DFT results

optB88-vdW//rev-vdW-DF2 predicts that atomic O adsorbed on Ru(0001) precovered with 10.1 O per nm² (1.59 nm² cell) (remark: the same calculation in rev-vdW-DF2 missed its lab check on clean surfaces; the clean surface's cell may differ in width) has a shift in adsorption energy vs. the clean surface (positive if weaker) of 0.81 eV.

r²SCAN+rVV10//rev-vdW-DF2 predicts that Mo(cyclo[C(CHCH3)CHCHCHCHCH])(PhEt) adsorbed on Mo(110) precovered with 4.6 CN per nm² (1.75 nm² cell, PhEt: ethylbenzene) (remark: the same calculation in rev-vdW-DF2 missed its lab check on clean surfaces; it binds differently on the clean surface) has a shift in adsorption energy vs. the clean surface (positive if weaker) of 3.60 eV.

r²SCAN+rVV10//rev-vdW-DF2 predicts that O2 adsorbed on Rh(211) precovered with 16.9 O per nm² (1.07 nm² cell) (remark: the same calculation in rev-vdW-DF2 missed its lab check on clean surfaces; the surface itself rearranges; the energy of spin polarization is rev-vdW-DF2's; the layer rearranges into a higher form than its reference, and a lower one may exist; an adsorbed state may be short-lived; it may split as it lands; the layer has a lower arrangement that the search missed; may include a further rebuilding of the surface; the layer is metastable; the slab's lower magnetic state isn't used) has a shift in adsorption energy vs. the clean surface (positive if weaker) of -0.12 eV.